DFT results

Task: estimate the HSE06+rVV10 on r2SCAN+rVV10 geometries result for single Ca atom on free-standing monolayer 1H-WS₂ with one S of the top layer substituted by O (relaxed adsorption geometry, approach from above, periodic sheet of 81 atoms) (remark: the spin state depends on the k-mesh).
Answer: ε_HOMO relative to E_vac on the atom's side -3.73 eV and ε_LUMO relative to E_vac on the atom's side -3.46 eV

Task: estimate the r2SCAN+rVV10 result for one Hf atom on substrate-free monolayer 1H-MoSe₂ with a Mo-centred vacancy complex that includes all six Se neighbours, three from each face (initial adsorption site, periodic layer of 74 atoms per supercell).
Answer: ε_HOMO relative to E_vac on the atom's side -5.46 eV and ε_LUMO relative to E_vac on the atom's side -5.22 eV

Task: estimate the r2SCAN+rVV10 result for one Re atom on free-standing monolayer 1T-PtS2 with one S vacancy in the upper face (where it lands from above, in a periodic sheet of 47 atoms).
Answer: ε_HOMO relative to E_vac on the atom's side -6.44 eV and ε_LUMO relative to E_vac on the atom's side -4.39 eV

Q: What does HSE06+rVV10 on r2SCAN+rVV10 geometries give for isolated Re atom on free-standing monolayer h-BN with a 55-77 Stone-Wales defect (relaxed adsorption geometry, approach from above, periodic sheet of 72 atoms)?
A: The ε_HOMO relative to E_vac on the atom's side is -4.82 eV and the ε_LUMO relative to E_vac on the atom's side is -2.48 eV.

Task: estimate the r2SCAN+rVV10 result for one Hf atom on free-standing monolayer 1H-WSe2 with O in place of one Se of the upper face (where it lands from above, in a periodic sheet of 81 atoms).
Answer: ε_HOMO relative to E_vac on the atom's side -4.03 eV and ε_LUMO relative to E_vac on the atom's side -3.71 eV